With DFT-PBEsol, we obtain for C at the symmetric tilt GB in hcp Ru with boundary plane (10-11) and tilt axis [1-210] (solute coverage of 1.52 nm⁻²) (remark: the same calculation in r2SCAN missed its lab check) an energy change on moving the solute from its most stable bulk Ru site to the most stable segregation site (negative if bound) of -0.45 eV. Calculations on the reaction CH2C(O)CHC* + O* → CHC(O)CHC* + OH* on Mo(110) with harmonic transition-state theory on r2SCAN+rVV10//rev-vdW-DF2 (remark: the same calculation in rev-vdW-DF2 missed its lab check on barriers) yield a common logarithm of the rate constant of the forward reaction in s⁻¹ per site, at 200 °C and unit coverages of -3.4, a common logarithm of the rate constant of the forward reaction in s⁻¹ per site, at 300 °C and unit coverages of -0.5, a common logarithm of the rate constant of the forward reaction in s⁻¹ per site, at 400 °C and unit coverages of 1.5 and a log10 of the reverse rate constant in s⁻¹ at 300 °C, per site at unit coverages of 9.4. Calculations on a freestanding (001)-oriented Hf0.5Zr0.5O2 thin film 6 cation layers thick, cut from the ferroelectric orthorhombic Pca2_1 phase (P ∥ c, alternating Hf/Zr planes, 1 × (OH⁻ on the P+ face, H⁺ on the P− face) adsorbed per 26 Å²) with HSE06 on r2SCAN+rVV10 geometries (remark: not checked against measurements; sensitive to the arrangement of H; the k-mesh can miss a band edge) yield an ionization energy at the positive polar face of 7.27 eV, an ionisation potential at the negatively polarised face of 7.08 eV, a χ (P⁺ surface) of 2.24 eV, a depth of the conduction band minimum below the vacuum level of the negative polar face of 2.05 eV and a theoretical E_gap (counting any surface states) of 5.03 eV. With ωB97M-V/C-PCM//B3LYP-D4, we obtain for the aqueous cleavage of the Si-O bond of Si(OH)2-O in the ring Si(OH)2O(SiH2O)4 (a cluster model of SiO2) by HF with H3O⁺ (associative route in 1 M pre-associated etchant with 3 extra explicit solvent waters) (remark: this method missed its lab check; the change with temperature is unreliable) a log10 of the Eyring rate constant per bond (s⁻¹) at 80 °C and 1 M preassociated etchant of -0.3.